Compound & Case & Method & Remark & Result \\
\hline
(101) surface of α-cristobalite SiO$_2$ with 4.9 Q³ silanols/nm² & band of the symmetric C-H stretch of CH3 bonded to Si (3 modes per cell) at the reacting site before the step O-SiMe3* + SiCl4 → O-SiCl3* + SiMe3Cl (earlier: SiMe3(NMe2) binds at O-H and loses NMe2 as HNMe2), A$_{cell}$ = 1.6 nm² & PBEsol & not checked against measurements & infrared intensity (per cell, field normal to the surface) 1.6 km/mol \\
otherwise H-covered Si(110) & band of the Si-H stretch of SiH bonded to three Si (mixed with the Ge-H stretch of GeH3 bonded to Si; 3 modes per cell) at the reacting site after the step Ge2H6(g) → GeH3* + GeH3* (at two bonded surface atoms (bare Si and bare Ge)), 1.3 nm² cell & PBEsol & not checked against measurements; the product may have lower forms; rough, from few k-points & infrared intensity (per cell, summed over both in-plane directions) 520 km/mol \\
a-InGaZnO$_4$ (6.9 OH/nm²) & band of the bend of OH bonded to Ga and In (the 2nd highest in wavenumber of 3 such; one mode per cell) at the reacting site before the step O-H* + O-SiH2(NEt2)* → (O)2SiH2* + HNEt2 (earlier: SiH2(NEt2)2 binds at O-H and loses NEt2 as HNEt2), A$_{cell}$ = 1.2 nm² & PBEsol & not checked against measurements; one small patch, and a learned potential made the glass; rough, from few k-points & infrared intensity (per cell, summed over both in-plane directions) 83 km/mol \\
bare Ru(0001) & band of the symmetric C-H stretch of CH2 bonded to C and three Ru (one mode per cell) at the reacting site before the step Et* → CH2=CH2* + H* (earlier: Et is adsorbed alone), 1.0 nm² cell & PBEsol & not checked against measurements & infrared intensity (per cell, field normal to the surface) 3.6 km/mol \\